DFT results

r²SCAN gives intermetallic ErGa6 in P4/nbm a density ρ of 7.49 g/cm^3.
r²SCAN gives CuHfInS2Se in Cmcm (remark: elastically unstable) a density ρ of 6.25 g/cm^3.
r²SCAN predicts that uranium platinum silicide (UPt2Si2) in C2/m has a density ρ of 13 g/cm^3.
r2SCAN+rVV10 gives Cd(SeH)Br in C2/m (remark: elastically unstable) a density ρ of 4.34 g/cm^3.
r²SCAN predicts that Cl4La3O4Pu in Pmm2 has a density ρ of 6.20 g/cm^3.
r²SCAN predicts that Ba4RhIn in C2/c (remark: elastically unstable) has a density ρ of 5.30 g/cm^3.
r²SCAN gives intermetallic Ga7Sn6 in R-3m (remark: elastically unstable) a density ρ of 6.74 g/cm^3.
r2SCAN+U predicts that Ce2Ti2SiO9 in C2/m has a density ρ of 5.28 g/cm^3.
r²SCAN predicts that intermetallic Ca7Y in Fm-3m has a density ρ of 1.85 g/cm^3.
r2SCAN+U predicts that UAm3O7 in Cmcm has a density ρ of 10.78 g/cm^3.
r²SCAN predicts that intermetallic Ba2Pt3CuSn4 in P-4m2 has a density ρ of 9.63 g/cm^3.
As measured, Hg3SiS2F6 (α, orthorhombic) has a density of 6.57 g/cm³ (experimental density). r2SCAN+rVV10 gives Hg3SiS2F6 in P-3m1 (remark: elastically unstable) a density ρ of 6.59 g/cm^3.